{"compound": "Br1 Ce1 O4 W1", "space_group": "Pc", "method": "r2SCAN+U", "modulus of the Ce atomic spin moment with SO coupling [Bohr magnetons]": 0.94, "total spin magnetic moment with spin-orbit coupling [μB per formula unit]": 0.99}